Relaxed structures from a DFT study of these cases:
- H2O adsorbed on a full inhibitor layer of (dimethylamino)trimethylsilane (bound by SiMe3(NMe2) + H* → SiC3H9* + C2H7N; 2.8 per nm²) on wurtzite CoO(0001) with 5.7 bridging OH per nm² (a model of cobalt's native oxide)
- the reaction C3H9OSi* + H2O → C3H10OSi + OH* at a full inhibitor layer of (dimethylamino)trimethylsilane (bound by SiMe3(NMe2) + H* → SiC3H9* + C2H7N; 2.8 per nm²) on wurtzite CoO(0001) with 5.7 bridging OH per nm² (a model of cobalt's native oxide)
- the reaction C3H9Si* + H2O → C3H10OSi + H* at a full inhibitor layer of (dimethylamino)trimethylsilane (bound by SiMe3(NMe2) + H* → SiC3H9* + C2H7N; 2.8 per nm²) on wurtzite CoO(0001) with 5.7 bridging OH per nm² (a model of cobalt's native oxide)

They can include metastable forms and reference structures, such as a clean host or a free molecule. Learned potentials proposed many of the starting structures, and made any amorphous part.

A slab (C9Co48H40O56Si3), relaxed in r2SCAN+rVV10 with the first 40 atoms held:
156
Lattice="12.7368 0 0 -6.3684 11.0304 0 0 0 27.5" pbc="T T F"
H 1.754 0.906 6
H 8.122 0.905 6.001
H 0.161 3.662 6
H 6.529 3.664 6.001
H -1.429 6.42 6.001
H 4.937 6.42 6
H -3.023 9.176 6.001
H 3.343 9.178 6.001
O 1.616 0.842 6.953
O 7.983 0.842 6.953
O 4.662 0.851 7.036
O 11.029 0.853 7.035
O 0.023 3.598 6.952
O 3.07 3.609 7.035
O 6.391 3.6 6.953
O 9.437 3.61 7.036
O -1.568 6.356 6.953
O 1.477 6.366 7.036
O 4.799 6.357 6.953
O 7.845 6.368 7.035
O -3.161 9.113 6.953
O -0.115 9.124 7.035
O 3.206 9.114 6.953
O 6.253 9.126 7.036
Co -0.131 1.685 7.573
Co 6.238 1.686 7.574
Co -1.722 4.443 7.574
Co 4.645 4.444 7.574
Co -3.314 7.199 7.574
Co 3.053 7.201 7.574
Co -4.906 9.958 7.574
Co 1.46 9.959 7.574
Co 3.228 1.888 7.74
Co 9.595 1.89 7.74
Co 1.635 4.645 7.739
Co 8.002 4.647 7.74
Co 0.044 7.403 7.741
Co 6.411 7.405 7.739
Co -1.55 10.16 7.74
Co 4.818 10.162 7.739
O -0.055 1.823 9.517
O 6.315 1.828 9.519
O -1.64 4.585 9.514
O 4.728 4.588 9.513
O -3.23 7.343 9.514
O 3.132 7.343 9.518
O -4.828 10.097 9.515
O 1.546 10.104 9.517
O 3.217 1.864 9.702
O 9.583 1.86 9.703
O 1.62 4.62 9.703
O 7.99 4.617 9.7
O 0.039 7.382 9.702
O 6.397 7.379 9.7
O -1.563 10.14 9.703
O 4.802 10.135 9.704
Co 1.564 0.92 10.105
Co 7.928 0.924 10.121
Co -0.03 3.675 10.12
Co 6.336 3.68 10.124
Co -1.614 6.438 10.106
Co 4.746 6.438 10.118
Co -3.212 9.194 10.118
Co 3.153 9.192 10.129
Co 4.787 0.941 10.42
Co 11.152 0.936 10.418
Co 3.198 3.701 10.408
Co 9.565 3.696 10.408
Co 1.605 6.452 10.416
Co 7.972 6.454 10.4
Co 0.011 9.217 10.41
Co 6.375 9.212 10.412
O 1.569 0.846 12.025
O 7.927 0.87 12.045
O -0.037 3.586 12.041
O 6.327 3.61 12.043
O -1.599 6.37 12.025
O 4.749 6.362 12.037
O -3.218 9.111 12.038
O 3.148 9.106 12.053
O 4.763 0.907 12.412
O 11.126 0.898 12.409
O 3.185 3.679 12.384
O 9.564 3.677 12.383
O 1.583 6.417 12.405
O 7.967 6.423 12.378
O 0.003 9.204 12.386
O 6.361 9.19 12.391
Co 0.054 1.804 12.735
Co -1.525 4.599 12.732
Co -3.115 7.328 12.726
Co -4.719 10.105 12.725
Co 1.654 10.121 12.725
Co 6.416 1.84 12.757
Co 4.831 4.594 12.763
Co 3.244 7.324 12.753
Co 3.049 1.772 13.013
Co 9.418 1.774 13.038
Co 1.443 4.521 13.026
Co 7.834 4.534 13.027
Co -0.123 7.289 13.024
Co 6.246 7.283 13.03
Co -1.741 10.043 13.037
Co 4.625 10.037 13.044
O 1.423 2.615 14.056
O 7.786 2.66 14.073
O 6.193 5.396 14.099
O -1.752 8.139 14.062
O 4.602 8.125 14.096
O -0.223 5.345 14.179
O -3.418 10.841 14.182
O 2.958 10.86 14.188
H 1.333 2.48 15.002
H 7.677 2.584 15.023
H -1.843 8.01 15.009
H 4.508 8.023 15.047
H 6.094 5.347 15.053
H -4.131 7.992 15.235
H -0.972 2.537 15.264
H 2.241 8.01 15.32
H 0.734 8.923 15.321
H 7.099 8.899 15.353
H 10.296 3.484 15.502
Si -3.727 10.424 15.736
Si 2.633 10.461 15.745
Si -0.46 4.95 15.751
C -4.641 8.781 15.796
C 1.707 8.825 15.818
C -1.417 3.335 15.868
H 0.598 0.785 16.04
H 6.977 0.855 16.013
H 1.918 4.229 16.109
H -2.472 6.36 16.196
H -1.356 9.758 16.233
H 4.975 9.729 16.302
C 1.53 0.638 16.593
C 7.899 0.696 16.58
C 1.189 4.849 16.638
H 2.023 1.606 16.725
H 8.415 1.653 16.705
H 1.618 5.852 16.717
C -1.49 6.228 16.66
H -0.986 7.197 16.711
C -2.13 10.359 16.716
C 4.217 10.383 16.742
H 4.642 0.339 16.826
H 11.025 0.351 16.805
H -4.777 8.431 16.824
H -1.483 2.978 16.901
H 1.515 8.524 16.853
H 1.256 0.28 17.59
H 7.61 0.352 17.577
H 1.082 4.455 17.652
H -1.664 5.905 17.691
H -2.288 9.959 17.721
H 4.031 10.042 17.764

A slab (C12Co48H50O57Si4), relaxed in r2SCAN+rVV10 with the first 40 atoms held:
171
Lattice="12.7368 0 0 -6.3684 11.0304 0 0 0 27.5" pbc="T T F"
H 1.754 0.906 6
H 8.122 0.905 6.001
H 0.161 3.662 6
H 6.529 3.664 6.001
H -1.429 6.42 6.001
H 4.937 6.42 6
H -3.023 9.176 6.001
H 3.343 9.177 6.001
O 1.616 0.841 6.953
O 7.983 0.842 6.953
O 4.662 0.851 7.036
O 11.029 0.853 7.035
O 0.023 3.599 6.952
O 3.07 3.609 7.035
O 6.391 3.6 6.953
O 9.437 3.61 7.036
O -1.568 6.356 6.953
O 1.477 6.366 7.035
O 4.799 6.357 6.953
O 7.845 6.368 7.035
O -3.161 9.113 6.953
O -0.115 9.124 7.035
O 3.206 9.114 6.953
O 6.253 9.125 7.036
Co -0.131 1.685 7.573
Co 6.237 1.686 7.574
Co -1.722 4.443 7.574
Co 4.645 4.444 7.574
Co -3.314 7.199 7.574
Co 3.053 7.201 7.574
Co -4.906 9.958 7.574
Co 1.461 9.959 7.574
Co 3.227 1.888 7.74
Co 9.595 1.89 7.74
Co 1.635 4.645 7.739
Co 8.002 4.647 7.74
Co 0.044 7.403 7.741
Co 6.411 7.405 7.739
Co -1.549 10.16 7.74
Co 4.818 10.162 7.739
O -0.075 1.815 9.521
O 6.317 1.849 9.531
O 4.739 4.547 9.526
O -1.614 4.601 9.503
O 3.13 7.318 9.521
O -3.223 7.369 9.51
O -4.825 10.118 9.509
O 1.539 10.081 9.515
O 9.573 1.836 9.69
O 3.232 1.859 9.703
O 1.643 4.605 9.704
O 7.972 4.632 9.713
O 0.042 7.369 9.706
O 6.348 7.412 9.689
O -1.544 10.152 9.703
O 4.764 10.15 9.695
Co 1.565 0.944 10.103
Co 7.914 0.904 10.102
Co -0.011 3.672 10.111
Co -1.617 6.448 10.121
Co 4.734 6.393 10.117
Co -3.204 9.226 10.111
Co 3.143 9.167 10.133
Co 6.328 3.672 10.216
Co 9.582 3.685 10.323
Co 7.946 6.506 10.333
Co 4.796 0.947 10.445
Co 11.138 0.935 10.442
Co 1.602 6.431 10.43
Co 0.009 9.202 10.423
Co 6.356 9.261 10.377
Co 3.207 3.683 10.454
O 7.927 0.784 12.018
O 1.584 0.898 12.02
O -0.024 3.58 12.026
O 4.791 6.26 12.034
O -1.656 6.359 12.039
O 3.164 9.035 12.049
O -3.213 9.168 12.028
O 6.425 3.648 12.168
O 9.61 3.607 12.292
O 7.876 6.586 12.326
O 4.81 0.933 12.437
O 11.098 0.895 12.442
O 3.206 3.663 12.424
O 1.569 6.38 12.42
O -0.013 9.163 12.396
O 6.328 9.316 12.352
Co 0.04 1.801 12.734
Co -1.508 4.579 12.721
Co 8.017 4.671 12.665
Co 3.266 7.239 12.729
Co -3.139 7.391 12.719
Co 1.659 10.04 12.74
Co -4.715 10.161 12.711
Co 6.498 1.815 12.829
Co 6.171 7.408 12.82
Co 9.382 1.736 12.983
Co 4.865 4.547 12.952
Co 3.072 1.76 13.071
Co 1.447 4.491 13.063
Co -0.151 7.242 13.058
Co 4.577 10.031 13.079
Co -1.725 10.057 13.056
O 4.646 8.041 14.047
O 1.377 2.607 14.066
O -1.783 8.142 14.062
O -0.267 5.309 14.206
O -3.416 10.858 14.193
O 7.873 2.243 14.299
O 2.927 10.651 14.253
O 8.098 4.805 14.677
O 5.524 5.113 14.709
H 8.063 3.817 14.807
H 7.133 5.06 14.802
H 4.68 7.66 14.931
H 7.887 1.567 14.983
H 1.256 2.495 15.013
H -1.914 7.977 15
H -1.043 2.421 15.128
H 2.084 7.757 15.08
H -4.212 7.929 15.095
H 10.156 3.287 15.241
H 7.016 8.842 15.171
H 0.62 8.738 15.26
H 3.317 3.113 15.421
C -4.74 8.714 15.645
H 4.841 2.269 15.714
C -1.588 3.187 15.689
Si -0.706 4.848 15.728
C 1.607 8.528 15.694
Si -3.831 10.361 15.708
Si 2.597 10.124 15.773
H 0.441 0.648 15.903
H -2.801 6.179 15.919
C 4.165 3.037 16.109
Si 5.092 4.661 16.213
H 6.892 0.459 16.271
H 4.938 9.38 16.289
H -1.493 9.688 16.304
H 1.629 4.205 16.405
H 3.245 6.324 16.351
C 1.331 0.511 16.524
C -1.895 6.059 16.519
C 7.867 0.281 16.736
H 1.772 1.488 16.737
H 11.006 2.809 16.708
H -1.431 7.033 16.702
H 1.441 8.107 16.69
H 7.818 8.336 16.658
C 4.166 9.975 16.779
C -2.307 10.232 16.79
H 8.344 1.245 16.937
C 0.784 4.734 16.851
H 4.58 10.974 16.944
H 4.44 0.196 17.036
H 7.169 3.524 17.01
C 4.07 6.021 16.997
H 3.792 2.69 17.076
H 1.139 5.732 17.116
H 4.702 6.898 17.173
C 6.575 4.384 17.328
H 7.238 5.252 17.354
H 0.991 0.094 17.477
H -2.21 5.674 17.494
H -2.532 9.722 17.731
H 1.287 10.858 17.71
H 0.524 4.222 17.782
H 3.969 9.535 17.76
H 3.644 5.729 17.96
H 6.234 4.191 18.349

A slab (C12Co48H50O57Si4), relaxed in r2SCAN+rVV10 with the first 40 atoms held:
171
Lattice="12.7368 0 0 -6.3684 11.0304 0 0 0 27.5" pbc="T T F"
H 1.754 0.906 6
H 8.122 0.905 6.001
H 0.161 3.662 6
H 6.529 3.664 6.001
H -1.429 6.42 6.001
H 4.937 6.42 6
H -3.023 9.176 6.001
H 3.343 9.177 6.001
O 1.616 0.841 6.953
O 7.983 0.842 6.953
O 4.662 0.851 7.036
O 11.029 0.853 7.035
O 0.023 3.599 6.952
O 3.07 3.609 7.035
O 6.391 3.6 6.953
O 9.437 3.61 7.036
O -1.568 6.356 6.953
O 1.477 6.366 7.035
O 4.799 6.357 6.953
O 7.845 6.368 7.035
O -3.161 9.113 6.953
O -0.115 9.124 7.035
O 3.206 9.114 6.953
O 6.253 9.125 7.036
Co -0.131 1.685 7.573
Co 6.237 1.686 7.574
Co -1.722 4.443 7.574
Co 4.645 4.444 7.574
Co -3.314 7.199 7.574
Co 3.053 7.201 7.574
Co -4.906 9.958 7.574
Co 1.461 9.959 7.574
Co 3.227 1.888 7.74
Co 9.595 1.89 7.74
Co 1.635 4.645 7.739
Co 8.002 4.647 7.74
Co 0.044 7.403 7.741
Co 6.411 7.405 7.739
Co -1.549 10.16 7.74
Co 4.818 10.162 7.739
O -0.101 1.812 9.532
O 6.306 1.836 9.53
O -1.587 4.613 9.49
O 4.745 4.579 9.528
O -3.252 7.307 9.521
O 3.14 7.371 9.523
O -4.814 10.106 9.507
O 1.522 10.138 9.523
O 9.575 1.825 9.7
O 3.148 1.885 9.686
O 1.623 4.633 9.702
O 7.95 4.597 9.696
O 6.405 7.338 9.698
O 0.05 7.388 9.695
O -1.589 10.109 9.683
O 4.804 10.123 9.716
Co 1.521 0.92 10.127
Co -0.012 3.669 10.129
Co 4.738 6.432 10.133
Co -1.605 6.455 10.109
Co -3.226 9.16 10.114
Co 3.121 9.222 10.129
Co 7.906 0.938 10.189
Co 6.323 3.665 10.222
Co 4.73 0.934 10.322
Co 9.586 3.704 10.285
Co 3.198 3.716 10.416
Co 7.967 6.417 10.437
Co 1.613 6.466 10.416
Co -0.002 9.222 10.399
Co 6.4 9.179 10.359
Co 11.127 0.92 10.454
O 1.495 0.829 12.049
O 0.002 3.577 12.047
O -1.581 6.403 12.023
O -3.242 9.063 12.031
O 7.934 0.946 12.128
O 4.701 6.408 12.054
O 3.088 9.234 12.071
O 6.349 3.609 12.171
O 9.675 3.748 12.209
O 4.612 0.871 12.27
O 6.452 9.118 12.33
O 3.199 3.708 12.386
O 7.95 6.372 12.433
O 1.588 6.453 12.401
O -0.029 9.216 12.361
O 11.062 0.864 12.512
Co 6.275 1.779 12.713
Co -1.462 4.638 12.723
Co 3.211 7.413 12.746
Co -4.69 10.101 12.749
Co 0.012 1.81 12.788
Co 4.838 4.648 12.817
Co -3.126 7.293 12.753
Co 4.741 9.963 12.827
Co 1.586 10.16 12.851
Co 2.999 1.794 12.974
Co 9.413 1.928 12.975
Co 1.459 4.547 13.038
Co 7.944 4.477 13.034
Co -0.118 7.32 13.034
Co -1.779 10.029 12.985
Co 6.246 7.236 13.078
O 4.59 8.261 14.024
O 1.43 2.633 14.063
O -1.768 8.142 14.063
O -0.183 5.373 14.179
O -3.389 10.851 14.194
O 8.434 3.04 14.3
O 6.027 5.472 14.258
O 6.28 1.177 14.654
O 1.958 10.855 14.661
H 7.132 0.545 14.751
H 7.762 2.632 14.858
H 5.493 0.744 15.004
H 1.384 2.512 15.015
H -1.843 8.018 15.012
H 4.493 8.215 14.978
H -0.823 2.562 15.335
H -4.166 8.042 15.295
H 7.088 8.994 15.411
H 4.107 3.498 15.47
H 4.9 10.261 15.477
H 10.397 3.428 15.555
H 2.174 8.014 15.621
Si -0.417 4.99 15.765
C -4.652 8.854 15.846
Si -3.689 10.461 15.76
C -1.308 3.354 15.914
Si 5.865 5.226 15.876
H 1.981 4.349 16.11
H -2.454 6.367 16.128
H -1.28 9.831 16.142
H 0.683 0.876 16.169
H 5.565 2.769 16.15
C 4.912 3.641 16.201
Si 2.477 10.422 16.15
H 8.192 4.411 16.277
H 3.898 6.697 16.276
C 4.329 10.641 16.328
H 10.913 0.679 16.408
C 1.914 8.663 16.464
C 1.656 0.726 16.643
C -1.491 6.257 16.635
H 5.41 7.57 16.642
H 0.824 8.652 16.55
H 2.181 1.685 16.706
C 1.232 4.932 16.653
C 7.521 5.139 16.737
H 8.018 6.111 16.717
C 4.899 6.605 16.702
H -1.006 7.234 16.713
C -2.07 10.335 16.707
H 1.634 5.939 16.778
H -4.79 8.524 16.88
H 4.659 0.304 16.974
H -1.343 3.027 16.959
H 8.296 1.568 17.2
H 4.454 3.668 17.195
H 4.707 10.157 17.233
C 8.067 0.522 17.425
H 2.326 8.223 17.375
H 6.981 0.416 17.471
H 1.128 4.493 17.649
H -2.199 9.789 17.646
H 1.46 0.405 17.671
H -1.709 5.925 17.654
H 7.385 4.863 17.787
H 4.77 6.378 17.765
H 8.462 0.309 18.423

A slab (C12Co48H48O56Si4), relaxed in r2SCAN+rVV10 with the first 40 atoms held:
168
Lattice="12.7368 0 0 -6.3684 11.0304 0 0 0 27.5" pbc="T T F"
H 1.754 0.906 6
H 8.122 0.905 6.001
H 0.161 3.662 6
H 6.529 3.664 6.001
H -1.429 6.42 6.001
H 4.937 6.42 6
H -3.023 9.176 6.001
H 3.343 9.177 6.001
O 1.616 0.841 6.953
O 7.983 0.842 6.953
O 4.662 0.851 7.036
O 11.029 0.853 7.035
O 0.023 3.599 6.952
O 3.07 3.609 7.035
O 6.391 3.6 6.953
O 9.437 3.61 7.036
O -1.568 6.356 6.953
O 1.477 6.366 7.035
O 4.799 6.357 6.953
O 7.845 6.368 7.035
O -3.161 9.113 6.953
O -0.115 9.124 7.035
O 3.206 9.114 6.953
O 6.253 9.125 7.036
Co -0.131 1.685 7.573
Co 6.237 1.686 7.574
Co -1.722 4.443 7.574
Co 4.645 4.444 7.574
Co -3.314 7.199 7.574
Co 3.053 7.201 7.574
Co -4.906 9.958 7.574
Co 1.461 9.959 7.574
Co 3.227 1.888 7.74
Co 9.595 1.89 7.74
Co 1.635 4.645 7.739
Co 8.002 4.647 7.74
Co 0.044 7.403 7.741
Co 6.411 7.405 7.739
Co -1.549 10.16 7.74
Co 4.818 10.162 7.739
O -0.053 1.828 9.517
O 6.314 1.829 9.518
O -1.641 4.589 9.514
O 4.727 4.59 9.515
O -3.238 7.344 9.517
O 3.13 7.345 9.518
O -4.826 10.104 9.514
O 1.542 10.105 9.515
O 3.221 1.867 9.702
O 9.59 1.867 9.701
O 1.619 4.623 9.702
O 7.987 4.622 9.702
O 0.037 7.383 9.702
O 6.406 7.383 9.701
O -1.566 10.138 9.703
O 4.803 10.138 9.702
Co 1.566 0.926 10.106
Co 7.933 0.928 10.107
Co -0.031 3.68 10.122
Co 6.337 3.68 10.124
Co -1.618 6.442 10.107
Co 4.75 6.444 10.106
Co -3.216 9.195 10.122
Co 3.152 9.196 10.122
Co 4.787 0.94 10.418
Co 11.156 0.939 10.417
Co 3.194 3.703 10.411
Co 9.563 3.702 10.41
Co 1.603 6.455 10.417
Co 7.971 6.454 10.417
Co 0.009 9.218 10.412
Co 6.378 9.217 10.412
O 1.577 0.861 12.027
O 7.944 0.863 12.027
O -0.038 3.593 12.043
O 6.329 3.596 12.045
O -1.608 6.377 12.027
O 4.759 6.381 12.026
O -3.223 9.108 12.043
O 3.144 9.111 12.043
O 4.764 0.902 12.407
O 11.133 0.902 12.407
O 3.185 3.687 12.386
O 9.554 3.686 12.386
O 1.579 6.417 12.406
O 7.948 6.416 12.405
O 0 9.202 12.388
O 6.369 9.2 12.388
Co 0.059 1.811 12.737
Co 6.426 1.814 12.737
Co -1.53 4.604 12.725
Co 4.837 4.608 12.723
Co -3.127 7.327 12.737
Co 3.24 7.329 12.737
Co -4.715 10.119 12.726
Co 1.652 10.121 12.725
Co 3.056 1.773 13.028
Co 9.425 1.772 13.029
Co 1.442 4.526 13.039
Co 7.813 4.526 13.04
Co -0.128 7.287 13.031
Co 6.24 7.287 13.033
Co -1.743 10.041 13.04
Co 4.626 10.041 13.04
O 1.424 2.628 14.061
O 7.792 2.631 14.061
O -1.762 8.143 14.062
O 4.605 8.145 14.062
O -0.227 5.345 14.184
O 6.14 5.352 14.184
O -3.411 10.858 14.184
O 2.957 10.861 14.184
H 1.335 2.502 15.009
H 7.702 2.51 15.009
H -1.853 8.018 15.009
H 4.514 8.02 15.01
H -0.957 2.497 15.263
H 5.405 2.501 15.267
H 3.908 3.432 15.331
H 10.279 3.419 15.345
H -4.146 8.011 15.268
H 2.223 8.015 15.265
H 0.724 8.94 15.348
H 7.093 8.94 15.345
Si -0.534 4.932 15.742
Si 5.834 4.936 15.742
Si -3.717 10.447 15.742
Si 2.65 10.45 15.742
C -1.468 3.3 15.803
C 4.892 3.309 15.8
C -4.656 8.818 15.806
C 1.713 8.82 15.806
H 0.623 0.826 16.069
H 6.989 0.83 16.062
H -2.566 6.338 16.069
H 3.807 6.345 16.085
H 1.832 4.239 16.224
H 8.214 4.273 16.187
H -1.351 9.751 16.224
H 5.013 9.75 16.23
C 1.564 0.677 16.605
C 7.928 0.68 16.602
C -1.625 6.19 16.605
C 4.753 6.197 16.612
H 2.07 1.641 16.719
H 8.435 1.644 16.718
C 1.064 4.84 16.716
C 7.435 4.831 16.712
H -1.121 7.154 16.721
H 5.26 7.161 16.72
C -2.119 10.353 16.716
C 4.247 10.359 16.717
H 4.662 0.328 16.839
H 11.031 0.333 16.832
H -1.622 2.967 16.835
H 4.727 2.981 16.831
H 1.476 5.846 16.838
H -4.813 8.488 16.838
H 1.559 8.488 16.838
H 7.826 5.837 16.887
H 1.307 0.33 17.61
H 7.666 0.333 17.606
H -1.882 5.84 17.61
H 4.506 5.851 17.62
H 0.903 4.427 17.716
H 7.286 4.361 17.688
H -2.28 9.94 17.715
H 4.084 9.953 17.719

A slab (C9Co48H40O56Si3), relaxed in r2SCAN+rVV10 with the first 40 atoms held:
156
Lattice="12.7368 0 0 -6.3684 11.0304 0 0 0 27.5" pbc="T T F"
H 1.754 0.906 6
H 8.122 0.905 6.001
H 0.161 3.662 6
H 6.529 3.664 6.001
H -1.429 6.42 6.001
H 4.937 6.42 6
H -3.023 9.176 6.001
H 3.343 9.177 6.001
O 1.616 0.841 6.953
O 7.983 0.842 6.953
O 4.662 0.851 7.036
O 11.029 0.853 7.035
O 0.023 3.599 6.952
O 3.07 3.609 7.035
O 6.391 3.6 6.953
O 9.437 3.61 7.036
O -1.568 6.356 6.953
O 1.477 6.366 7.035
O 4.799 6.357 6.953
O 7.845 6.368 7.035
O -3.161 9.113 6.953
O -0.115 9.124 7.035
O 3.206 9.114 6.953
O 6.253 9.125 7.036
Co -0.131 1.685 7.573
Co 6.237 1.686 7.574
Co -1.722 4.443 7.574
Co 4.645 4.444 7.574
Co -3.314 7.199 7.574
Co 3.053 7.201 7.574
Co -4.906 9.958 7.574
Co 1.461 9.959 7.574
Co 3.227 1.888 7.74
Co 9.595 1.89 7.74
Co 1.635 4.645 7.739
Co 8.002 4.647 7.74
Co 0.044 7.403 7.741
Co 6.411 7.405 7.739
Co -1.549 10.16 7.74
Co 4.818 10.162 7.739
O -0.057 1.826 9.517
O 6.313 1.83 9.519
O -1.64 4.587 9.514
O 4.728 4.591 9.513
O -3.23 7.346 9.513
O 3.132 7.345 9.519
O -4.828 10.099 9.515
O 1.545 10.108 9.517
O 3.218 1.866 9.702
O 9.585 1.861 9.703
O 1.618 4.622 9.702
O 7.989 4.618 9.7
O 0.039 7.385 9.701
O 6.4 7.38 9.7
O -1.564 10.142 9.703
O 4.801 10.136 9.703
Co 1.563 0.923 10.103
Co 7.928 0.929 10.121
Co -0.031 3.678 10.12
Co 6.335 3.682 10.124
Co -1.615 6.44 10.105
Co 4.748 6.441 10.119
Co -3.213 9.197 10.119
Co 3.152 9.194 10.13
Co 4.786 0.942 10.422
Co 11.152 0.937 10.419
Co 3.197 3.704 10.406
Co 9.564 3.698 10.407
Co 1.604 6.455 10.416
Co 7.974 6.455 10.402
Co 0.01 9.221 10.41
Co 6.374 9.214 10.412
O 1.569 0.847 12.023
O 7.927 0.874 12.045
O -0.04 3.586 12.041
O 6.324 3.612 12.043
O -1.599 6.37 12.024
O 4.75 6.363 12.037
O -3.219 9.111 12.04
O 3.145 9.107 12.054
O 4.76 0.909 12.414
O 11.125 0.898 12.41
O 3.18 3.681 12.381
O 9.561 3.677 12.383
O 1.58 6.417 12.404
O 7.966 6.423 12.38
O -0.002 9.206 12.385
O 6.358 9.192 12.391
Co 0.053 1.804 12.733
Co -1.529 4.599 12.731
Co -3.116 7.327 12.728
Co 3.242 7.324 12.748
Co -4.721 10.106 12.724
Co 1.65 10.124 12.723
Co 6.413 1.841 12.755
Co 4.827 4.594 12.761
Co 3.045 1.774 13.011
Co 9.417 1.775 13.04
Co 1.44 4.523 13.028
Co 7.832 4.534 13.03
Co -0.126 7.29 13.022
Co 6.244 7.284 13.034
Co -1.744 10.044 13.04
Co 4.623 10.038 13.047
O 1.423 2.617 14.055
O 7.784 2.662 14.073
O 6.191 5.396 14.098
O -1.755 8.14 14.062
O 4.601 8.128 14.093
O -0.223 5.347 14.177
O -3.42 10.84 14.182
O 2.955 10.863 14.188
H 1.331 2.482 15.001
H 7.674 2.584 15.023
H -1.846 8.008 15.008
H 4.508 8.028 15.044
H 6.09 5.346 15.052
H -4.127 7.989 15.245
H -0.967 2.543 15.271
H 2.243 8.011 15.321
H 0.734 8.922 15.324
H 7.1 8.892 15.354
H 10.304 3.491 15.526
Si -3.732 10.425 15.736
Si 2.63 10.464 15.744
Si -0.45 4.956 15.753
C -4.641 8.78 15.8
C 1.708 8.826 15.82
C -1.405 3.341 15.88
H 0.588 0.78 16.023
H 6.971 0.856 16.01
H 1.934 4.246 16.087
H -2.46 6.363 16.212
H -1.361 9.767 16.239
H 4.974 9.738 16.302
C 1.515 0.636 16.585
C 7.892 0.697 16.579
C 1.207 4.858 16.627
H 2.004 1.606 16.722
H 8.407 1.654 16.708
H 1.633 5.862 16.709
C -1.473 6.236 16.666
H -0.97 7.207 16.705
C -2.137 10.367 16.719
C 4.215 10.391 16.741
H 4.632 0.349 16.829
H 11.021 0.361 16.801
H -4.779 8.436 16.83
H -1.46 2.985 16.914
H 1.519 8.525 16.855
H 1.233 0.277 17.579
H 7.6 0.35 17.574
H 1.111 4.456 17.639
H -1.633 5.92 17.701
H -2.296 9.967 17.725
H 4.03 10.052 17.764
